{"formula": "RbIn(CO3)2", "sg": "R-3, No. 148", "xc": "r2SCAN shifted to the HSE06 gap", "photon energy at which the direct absorption coefficient reaches 1 μm⁻¹ [eV]": 6.06, "computed energy difference ΔE (absorption onset minus band gap) [eV]": 0.72, "photon energy at which the direct absorption coefficient reaches 10 μm⁻¹ [eV]": 6.49, "α at 589 nm (direct transitions only) [per μm]": 0.00, "limiting efficiency of a 0.5-micrometre-thick solar cell based on the direct absorption spectrum [%]": 0.0}
{"formula": "Bi2MgNiO6", "sg": "P21/c", "xc": "r2SCAN+U", "density of states at the Fermi level [per eV per atom]": 0.077}
{"formula": "RbTl2CeI8 (rubidium thallium cerium iodide)", "sg": "P-1, No. 2", "xc": "r2SCAN+rVV10", "local magnetic moment on Ce [Bohr magnetons]": 0.39}
{"formula": "intermetallic HfTaNb2", "sg": "P4/mmm, No. 123", "xc": "DFT-r2SCAN", "density of states at the Fermi level [per eV per atom]": 1.48}
{"formula": "Sc3Ir7P4", "sg": "C2/m", "xc": "DFT-r2SCAN", "worst-axis ρ_0λ [×10⁻¹⁶ Ω m²]": 47.5}
{"formula": "intermetallic La5Cu2Zn", "sg": "I4/mcm, No. 140", "xc": "DFT-r2SCAN", "unscreened plasma frequency [eV]": 2.26, "RMS Fermi velocity [×10⁵ m/s]": 2.37, "interconnect figure of merit ρλ [×10⁻¹⁶ Ω m²]": 25.1, "minimum plasma frequency [eV]": 2.21, "maximum Drude plasma frequency [eV]": 2.36, "product of bulk resistivity and mean free path (ρ_0λ) along the optimal axis [×10⁻¹⁶ Ω m²]": 24.5}
{"formula": "intermetallic Mg3HfPt12", "sg": "P4/mmm, No. 123", "xc": "DFT-r2SCAN", "wavelength of the reflectance dip [nm]": 650, "reflectivity at the dip wavelength [%]": 54}
{"formula": "intermetallic La4Co4Ga", "sg": "C2/m, No. 12", "xc": "DFT-r2SCAN", "d ln M/d ln V": 1.56, "bulk modulus (K) [GPa]": 49.3}
{"formula": "Ti3Se (titanium selenide)", "sg": "I-4, No. 82", "xc": "DFT-r2SCAN", "bulk elastic modulus [GPa]": 136}
{"formula": "intermetallic Rh2PtZn", "sg": "Cm, No. 8", "xc": "DFT-r2SCAN", "worst-axis ρ_0λ [×10⁻¹⁶ Ω m²]": 14.7}
{"formula": "intermetallic Hf9In2Ga", "sg": "P4/mmm, No. 123", "xc": "DFT-r2SCAN", "Ga quadrupolar coupling magnitude [MHz]": 2.94, "highest ν_NQR(Ga) [MHz]": 1.47}
{"formula": "Sr2AgSi (strontium silver silicide)", "sg": "R3m, No. 160", "xc": "r2SCAN+rVV10", "average Bader volume of Sr [Å3]": 37.0, "average Bader volume of Ag [Å3]": 28.8, "average Bader volume of Si [Å3]": 34.6}
{"formula": "intermetallic Fe2Rh3Pd2", "sg": "Cmmm, No. 65", "xc": "DFT-r2SCAN", "worst-axis ρ_0λ [×10⁻¹⁶ Ω m²]": 123}
{"formula": "Sr6CoRu2O12 (strontium cobalt ruthenium oxide)", "sg": "C2/m, No. 12", "xc": "r2SCAN+U shifted to the HSE06 gap", "computed energy difference ΔE (absorption onset minus band gap) [eV]": 0.02, "photon energy at which the direct absorption coefficient reaches 10 μm⁻¹ [eV]": 1.83, "α at 589 nm (direct transitions only) [per μm]": 5.6, "limiting efficiency of a 0.5-micrometre-thick solar cell based on the direct absorption spectrum [%]": 27.6}
{"formula": "Sc4BiP3", "sg": "P63/mmc", "xc": "DFT-r2SCAN", "Sc 3d PDOS per atom integrated over occupied states": 1.8, "Bi 6s PDOS per atom integrated over occupied states": 1.7, "Bi 6s-band center vs. E_F (occupied states) [eV]": -10.91, "Bi 6p PDOS per atom integrated over occupied states": 3.8, "Bi 6p-band center vs. E_F (occupied states) [eV]": -2.45, "P 3p PDOS per atom integrated over occupied states": 4.1}
{"formula": "Cu6Sn5", "sg": "C2/c", "xc": "DFT-r2SCAN", "spectral reflectance R(λ) at 450 nm [%]": 73, "spectral reflectance R(λ) at 550 nm [%]": 79, "spectral reflectance R(λ) at 633 nm [%]": 78, "spectral reflectance R(λ) at 650 nm [%]": 78}
{"formula": "Mg2TiO4 (magnesium orthotitanate)", "sg": "P4_122, No. 91", "xc": "r2SCAN with spin–orbit coupling", "valence-band spin splitting [meV]": 0.00, "conduction-band spin splitting [meV]": 0.00}
{"formula": "intermetallic NbCo2Pd", "sg": "P4/mmm, No. 123", "xc": "DFT-r2SCAN", "Nb 4d PDOS per atom integrated over occupied states": 4.2, "Nb 4d-band center vs. E_F (occupied states) [eV]": -3.48, "Co 3d PDOS per atom integrated over occupied states": 7.9, "Co 3d-band center vs. E_F (occupied states) [eV]": -2.13, "Pd 4d PDOS per atom integrated over occupied states": 9.1, "Pd 4d-band center vs. E_F (occupied states) [eV]": -4.46}
{"formula": "θ-TaN", "sg": "P-6m2", "xc": "DFT-r2SCAN", "Ta 5d partial density of states at the Fermi level per eV per Ta atom": 0.051, "N 2p partial density of states at the Fermi level per eV per N atom": 0.002}
{"formula": "La2MnIr4Ge3 (lanthanum manganese iridium germanide)", "sg": "P-4m2, No. 115", "xc": "DFT-r2SCAN", "average Bader volume of La [Å3]": 20.2, "average Bader volume of Mn [Å3]": 12.0, "average Bader volume of Ir [Å3]": 22.4, "average Bader volume of Ge [Å3]": 14.9}
{"formula": "Ga2(SO4)(TeO3)(OH)2", "sg": "P2_1/m, No. 11", "xc": "DFT-HSE06", "computed band gap [eV]": 6.0}
{"formula": "Cu11P3", "sg": "Amm2", "xc": "DFT-r2SCAN", "unscreened plasma frequency [eV]": 3.78, "RMS Fermi velocity [×10⁵ m/s]": 6.43, "interconnect figure of merit ρλ [×10⁻¹⁶ Ω m²]": 23.3, "minimum plasma frequency [eV]": 2.32, "maximum Drude plasma frequency [eV]": 4.99, "product of bulk resistivity and mean free path (ρ_0λ) along the optimal axis [×10⁻¹⁶ Ω m²]": 14.8}
{"formula": "intermetallic Pd3Ag4Au4", "sg": "Immm, No. 71", "xc": "DFT-r2SCAN", "unscreened Drude ħω_p [eV]": 6.54, "lowest principal unscreened plasma frequency [eV]": 6.14, "Q_LSP (−ε′/ε″) at 633 nm": 0.63, "percentage of solar radiation absorbed by an opaque slab [%]": 32, "visible light transmittance of a 10 nm film [%]": 34, "bandwidth of hyperbolic dispersion [eV]": 0.00}
{"formula": "TiPt7Si2 (titanium platinum silicide)", "sg": "I4/mmm, No. 139", "xc": "DFT-r2SCAN", "G [GPa]": 94.3, "tensile modulus [GPa]": 250, "Poisson's ratio ν": 0.33, "theoretical density [g/cm³]": 16, "bulk modulus (K) [GPa]": 240, "universal anisotropy index A^U": 0.36}
{"formula": "HfPd6In5", "sg": "Cmmm", "xc": "DFT-r2SCAN", "volume-specific absorption cross-section σ_abs/V of a small sphere in H₂O (400–700 nm) [μm²/μm³]": 19, "volume-specific absorption cross-section σ_abs/V of a small sphere in H₂O (700–1350 nm) [μm²/μm³]": 5.8}
{"formula": "intermetallic Y3TiGa12", "sg": "P4/mmm, No. 123", "xc": "DFT-r2SCAN", "Ga 4p PDOS per atom integrated over occupied states": 1.9, "Ga 4p-band center vs. E_F (occupied states) [eV]": -3.54}
{"formula": "Rb3Np3ZrS8 (rubidium neptunium zirconium sulfide)", "sg": "R-3m, No. 166", "xc": "DFT-HSE06", "computed minimum direct band gap [eV]": 0.95}
{"formula": "Au4SiP8", "sg": "I4_1/a, No. 88", "xc": "DFT-r2SCAN", "Au 5d PDOS per atom integrated over occupied states": 9.6, "band center ε_5d − E_VBM of occupied Au states [eV]": -4.46, "Si 3p PDOS per atom integrated over occupied states": 2.5, "band center ε_3p − E_VBM of occupied Si states [eV]": -5.80, "P 3p PDOS per atom integrated over occupied states": 3.6, "band center ε_3p − E_VBM of occupied P states [eV]": -4.74}
{"formula": "Pd3S4 (palladium sulfide)", "sg": "Fd-3m, No. 227", "xc": "DFT-r2SCAN", "shortest Pd–S bond length [Å]": 2.35}
{"formula": "La2RhSi3 (lanthanum rhodium silicide)", "sg": "P6/mmm, No. 191", "xc": "DFT-r2SCAN", "La 5d PDOS per atom integrated over occupied states": 2.1, "La 5d-band center vs. E_F (occupied states) [eV]": -2.42, "La 4f PDOS per atom integrated over occupied states": 0.2, "La 4f-band center vs. E_F (occupied states) [eV]": -1.72, "Rh 4d PDOS per atom integrated over occupied states": 8.4, "Rh 4d-band center vs. E_F (occupied states) [eV]": -2.49}
{"formula": "C12H8F3N3O", "sg": "P-1, No. 2", "xc": "r2SCAN+rVV10", "mean atoms-in-molecules (AIM) charge on C [e]": 0.50, "mean atoms-in-molecules (AIM) charge on H [e]": 0.15, "mean atoms-in-molecules (AIM) charge on O [e]": -1.22, "mean atoms-in-molecules (AIM) charge on N [e]": -1.29, "mean atoms-in-molecules (AIM) charge on F [e]": -0.68}
{"formula": "intermetallic Ti5ZnGa3", "sg": "P6_3/mcm, No. 193", "xc": "DFT-r2SCAN", "shortest Ti–Ga bond length [Å]": 2.61, "shortest Ti–Zn bond length [Å]": 2.69, "nearest-neighbour Ti–Ti distance [Å]": 2.70}